When the conversion of [Ge(H2O)4]²⁺ to [GeCl(H2O)2]⁺ in water by uptake of one Cl⁻ ion and loss of 2 H2O is calculated with ωB97M-V/SMD//B3LYP-D4 with 12 explicit outer waters (remark: this method missed its lab check; the method's mean absolute error on like measurements is 1.8 log units), the log₁₀ K_bind (25 °C) is 3.5 and the standard Gibbs energy of reaction (ΔrG°) at 25 °C is -19.8 kJ mol⁻¹.
When the band of the bend of OH bonded to two Hf (the higher in wavenumber of 2 such; 2 modes per cell) at the reacting site before the step O-H* + SiMe3(NMe2) → O-SiMe3* + HNMe2 on hydroxylated m-HfO2(-111) with 2.3 terminal and 2.3 bridging OH groups per nm² (1.3 nm² cell) is calculated with DFT (PBEsol) (remark: not checked against measurements), the IR intensity per cell from the dynamic dipole normal to the surface is 0.7 km/mol.
When a Ga atom (neighbours O at 1.84, 1.85 and 1.89 Å; H at 1.58 Å; nearest metal Zn at 3.01 Å; 1.58 Å from the defect) at an O vacancy holding one H (charge -1; as H on metal; the missing O was bonded to 2 In and 1 Ga; nearest metals Ga at 2.0 Å, In at 2.6 Å, In at 2.9 Å, Ga at 2.9 Å and Zn at 3.3 Å) in InGaZnO4 in a low-density amorphous state at 5.53 g/cm³ is calculated with LAK on r2SCAN geometries (remark: such values missed their lab check; a learned potential made the glass; metals trap two of the electrons, and in HSE06 such forms are almost never as stable as charge +1; the sign means little, as η is near 1), the gallium-71 quadrupolar coupling C_Q is -16.9 MHz and the electric field gradient asymmetry parameter is 0.97.
We ran ωB97M-V/C-PCM//B3LYP-D4 on the aqueous cleavage of the Ge-O bond of Ge(OH)3-OH by HF (3 further explicit waters, etchant at 1 mol/L, associative path) (remark: this method missed its lab check) and found that its ΔGRC relative to isolated reactants (T = 25 °C) is 21.3 kJ mol⁻¹, its free energy of TS1 with respect to the isolated reactants at 25 °C (Ge–F formation with 2 H transfers) is 40.8 kJ mol⁻¹, its relative free energy ΔG of the adduct IM1 at 25 °C (separated reactants taken as zero) is 15.6 kJ mol⁻¹, its ΔG of the second intermediate vs. separated reactants (adduct, 25 °C) is 2.0 kJ mol⁻¹, its G(INT3, adduct) − G(separated reactants) at 25 °C is -4.2 kJ mol⁻¹ and its Gibbs free energy of TS3 (Ge-O bond cleavage) relative to the separated reactants at 25 °C is 10.8 kJ mol⁻¹.
When interstitial Mg in HfZrO4 (P-1) (an ordered alloy) is calculated with DFT (r2SCAN), the QTAIM charge of the Mg atom with the defect in the +2 charge state is 1.72 e and the QTAIM charge of the Mg atom with the defect in the +1 charge state is 1.72 e.
When the reaction [C6H6N]* + WF6 → F* + [C6H6N]WF5 at a full inhibitor layer of aniline (bound by aniline → C6H6N* + ½ H2; 4.5 per nm²) on TiN(100) (clean surface) (1.78 nm² cell, gas at 10 Pa) is calculated with transition-state theory on rev-vdW-DF2//r2SCAN+rVV10 (remark: not checked against measurements; from a constrained structure, not a true saddle; in the adsorbed product the ligand only bridges to the surface; other bonds change too; the top may be a constrained point on the way into the layer; with estimated vibrations), the log10 of the net rate per site in s⁻¹ at 250 °C, ignoring competing reactions is -15.3, the log10 of the net rate per site in s⁻¹ at 400 °C, ignoring competing reactions is -11.8 and the log10 of the net rate per site in s⁻¹ at 550 °C, ignoring competing reactions is -9.5.
We ran LAK on r2SCAN geometries on a Zn atom (bonded to 4 O; 3.72 Å from the defect) at an O vacancy holding one H (charge +1; as H on metal; the missing O was bonded to 2 In and 2 Zn; nearest metals Zn at 1.8 Å, In at 2.2 Å, In at 2.4 Å, Zn at 2.6 Å and Zn at 3.0 Å) in amorphous indium zinc oxide with an atomic In:Zn ratio of 1:3 (remark: such values missed their lab check; a learned potential made the glass) and found that its C_Q (e²qQ/h) of ⁶⁷Zn is -25.9 MHz.
We ran r2SCAN + a Boltzmann size-effect model on L10 PtZn ((100) top surface, current in that plane and perpendicular to [010], single crystal with fully diffuse surfaces) (remark: not checked against measurements; its bulk resistivity comes from a calculation that missed its lab check) and found that its square-wire resistivity at 295 K and 5 nm linewidth is 18.2 uOhm cm, its square-wire resistivity at 295 K and 10 nm linewidth is 10.5 uOhm cm and its square-wire resistivity at 295 K and 20 nm linewidth is 6.46 uOhm cm.
When tetrakis(dimethylamido)hafnium adsorbed on a full inhibitor layer of acetylacetone (enol) (bound by Hacac + OH* → C5H7O2* + H2O; 3.1 per nm²), less one molecule per cell, on amorphous Ta2O5 film surface with an areal OH density of 4.7/nm² (1.27 nm² cell, gas at 10 Pa) is calculated with transition-state theory on optB88-vdW//r2SCAN+rVV10 (remark: not checked against measurements; one patch of a glass that a learned potential made; the slab has a lower form; with estimated vibrations), the log10(equilibrium coverage) of the molecularly adsorbed species at 250 °C, as a fraction of sites and with reactions neglected is -12.3.
When HCl adsorbed on Al/Ni-terminated NiAl(110) is calculated with rev-vdW-DF2, the internal Cl-H bond length of the adsorbate is 1.32 Å.
When dissociative electron capture by gaseous RuCl(NH2) to form the RuCl⁻ anion and neutral NH2 is calculated with B2GP-PLYP-D3(BJ)//ωB97X-D3(BJ) (remark: not checked against measurements), the thermochemical reaction threshold ΔE(0 K) is 1.65 eV.
When a free-standing 0.57 nm diameter [100] nanowire of RuSi (Pm-3m) (6 atoms per repeat, as Ru3Si3, 300 K, current along the wire) is calculated with RPBE on rescaled r2SCAN geometries (remark: not checked against measurements), the ballistic conductance Gb is 2.40 G₀, the Sharvin conductance per unit cross section GSh/A is 0.712 ×10¹⁵ S/m², the per-area ballistic conductance ratio (G/A)/(G/A)_bulk is 1.60 and the conductivity relative to bulk at the same constant relaxation time is 0.707.